monoclinic silver selenide (AgSe) (C2/c, monoclinic); r²SCAN; states at the Fermi level: 0.35 per eV per atom
monoclinic Cr<sub>2</sub>P<sub>3</sub>O<sub>11</sub> (C2/c, monoclinic); r2SCAN+U; elastic constant (C46): -21.9 GPa
Zr4Ni2Ga5 (P2/m); r²SCAN; colour CIELAB (L*): 78; colour CIELAB (a*): 0.00; colour CIELAB (b*): 1; colour CIELAB (C*): 1
monoclinic NiGdB<sub>5</sub>O<sub>10</sub> (P2<sub>1</sub>/c, monoclinic); r2SCAN+U; shear modulus: 82.3 GPa; Young's modulus: 212 GPa; Poisson ratio: 0.29; density: 4.69 g/cm³; hydrostatic bulk modulus: 164 GPa; universal anisotropy index: 0.57
bloedite (Na<sub>2</sub>Mg(SO<sub>4</sub>)<sub>2</sub>·4H<sub>2</sub>O); r²SCAN; nearest neighbours (H–O): 0.98 Å; nearest neighbours (S–O): 1.47 Å; nearest neighbours (Mg–O): 2.06 Å; nearest neighbours (Na–O): 2.36 Å
trigonal ZFO (ZnFe<sub>2</sub>O<sub>4</sub>) (P3m1, trigonal); HSE; calculated least direct gap: 2.74 eV; vs measured: ZnFe2O4 (spinel, Fd-3m): smallest direct gap 2.33 eV (ceramic, optical, partially inverted spinel, diffuse reflectance)
triclinic AgMnSe<sub>2</sub>O<sub>8</sub> (P-1, triclinic); r²SCAN; volume: 12.8 Å³/atom
tetragonal Cu<sub>2</sub>Zn intermetallic (I4<sub>1</sub>/amd, tetragonal); r²SCAN; permittivity at 633 nm (ε1): -16; permittivity at 633 nm (ε2): 2.9
tetragonal Ba<sub>2</sub>AuBi<sub>5</sub> intermetallic (I4mm, tetragonal); r2SCAN+rVV10; colour CIELAB (L*): 81; colour CIELAB (a*): 2; colour CIELAB (b*): 4; colour CIELAB (C*): 4
tetragonal TaNiPd<sub>6</sub> intermetallic (I4/mmm, tetragonal); r²SCAN; states at the Fermi level: 0.34 per eV per atom
monoclinic lanthanum yttrium indium oxide (La<sub>2</sub>YInO<sub>6</sub>) (P2<sub>1</sub>/c, monoclinic); r²SCAN; field gradient Vzz (In): 3.51 ×10²¹ V/m²; field gradient's asymmetry (In): 0.71; quadrupole coupling size (In): 65.5 MHz; highest NQR line (In): 10.5 MHz
hexagonal cesium rubidium potassium arsenide (Cs<sub>4</sub>RbKAs<sub>2</sub>) (P-6m2, hexagonal); r2SCAN+rVV10; electron density of states mass: 0.20 m_e; effective density of conduction states at 300 K: 2.3e+18 per cm³; distance to the next conduction band: 1.54 eV; hole mass: 2.5 m_e; hole density of states mass: 4.3 m_e; effective density of valence states at 300 K: 2.2e+20 per cm³
triclinic C<sub>30</sub>H<sub>46</sub> (P-1, triclinic); r2SCAN+rVV10; elastic constant (C44): 8.9 GPa; elastic constant (C55): 7.4 GPa; elastic constant (C66): 3.5 GPa; elastic constant (C14): -2.0 GPa; elastic constant (C15): -0.7 GPa; elastic constant (C16): 0.3 GPa
orthorhombic Y<sub>12</sub>Ni<sub>5</sub>In intermetallic (Immm, orthorhombic); r²SCAN; elastic constant (C44): 24.6 GPa; elastic constant (C55): 27.7 GPa; elastic constant (C66): 19.9 GPa
triclinic silver bismuth fluoride (AgBi<sub>2</sub>F<sub>12</sub>) (P-1, triclinic); r2SCAN+rVV10; elastic constant (C24): 3.3 GPa; elastic constant (C25): -1.0 GPa; elastic constant (C26): 2.3 GPa; elastic constant (C34): 0.7 GPa; elastic constant (C35): -2.9 GPa; elastic constant (C36): -2.0 GPa
rhombohedral cadmium vanadium chloride (Cd<sub>3</sub>VCl<sub>8</sub>) (R-3m, rhombohedral); r2SCAN+U+rVV10; net moment: 0.00 μB/atom
tetragonal ScGeSbO<sub>6</sub> (P4<sub>2</sub>nm, tetragonal); r2SCAN + SOC; valence spin splitting: 0.00 meV; conduction spin splitting: 0.00 meV
RbMoO(PO4)Cl (P4/nmm); r2SCAN+U; electrons per atom (filled shells, O 2p): 4.9; band centre from the valence band top (filled shells, O 2p): -3.98 eV; electrons per atom (filled shells, Cl 3p): 5.7; band centre from the valence band top (filled shells, Cl 3p): -1.66 eV
orthorhombic TiIr<sub>4</sub>Ga<sub>3</sub> intermetallic (Pmma, orthorhombic); r²SCAN; energy of formation: -0.62 eV/atom
triclinic NH<sub>4</sub>AmHP<sub>3</sub>O<sub>10</sub> (P-1, triclinic); r2SCAN+rVV10; nearest neighbours (H–O): 1.01 Å; nearest neighbours (N–H): 1.02 Å; nearest neighbours (P–O): 1.49 Å; nearest neighbours (Am–O): 2.37 Å
hexagonal Mg<sub>2</sub>Ba<sub>2</sub>As<sub>2</sub>O (P6<sub>3</sub>/mmc, hexagonal); r²SCAN; r2SCAN gap without the coupling: 1.48 eV
tetragonal lanthanum palladium silicide (LaPdSi<sub>3</sub>) (I4mm, tetragonal); r²SCAN; mean interband ε2 from 800 to 2500 nm: 30
orthorhombic barium platinum antimonide (Ba<sub>3</sub>Pt<sub>2</sub>Sb<sub>3</sub>) (Cmcm, orthorhombic), Mössbauer hyperfine parameters of 121Sb; r2SCAN+rVV10; mean isomer shift against InSb: 0.88 mm/s
triclinic Lu<sub>2</sub>CuS<sub>2</sub>O<sub>14</sub>Te<sub>2</sub> (P-1, triclinic); r²SCAN; elastic constant (C45): 1.5 GPa; elastic constant (C46): -7.5 GPa; elastic constant (C56): 2.8 GPa